DFT results

a-HfO2 (6.7 OH/nm²), (cyclopentadienyl)trimethoxohafnium adsorbed on a full inhibitor layer of butanethiol (bound by BuSH + OH* → C4H9S* + H2O; 3.3 per nm²), less one molecule per cell,, 1.19 nm² cell, gas at 10 Pa | transition-state theory on ωB97M-V//r2SCAN+rVV10 (remark: not checked against measurements; one patch of a glass that a learned potential made; with estimated vibrations) | log10 of the equilibrium fractional coverage of the molecular (non-dissociated) precursor state at 250 °C, ignoring its reactions -1.2
bare TiN(100), bis(ethylcyclopentadienyl)ruthenium adsorbed on a full inhibitor layer of pentanenitrile (bound by BuCN → C5H8N* + ½ H2; 2.8 per nm²), 1.78 nm² cell, gas at 10 Pa | transition-state theory on optB88-vdW//r2SCAN+rVV10 (remark: not checked against measurements; with estimated vibrations) | log10 of the equilibrium fractional coverage of the molecular (non-dissociated) precursor state at 250 °C, ignoring its reactions -4.7
clean tungsten (110) surface, SiH3(NSi2H6) adsorbed on a full inhibitor layer of butanethiol (bound by BuSH → C4H9S* + ½ H2; 6.1 per nm²), less one molecule per cell,, 1.48 nm² cell, gas at 10 Pa | transition-state theory on rev-vdW-DF2//r2SCAN+rVV10 (remark: not checked against measurements; its electronic state is in doubt; the reference layer relaxed to a lower form; with estimated vibrations) | log10 of the equilibrium fractional coverage of the molecular (non-dissociated) precursor state at 250 °C, ignoring its reactions -9.1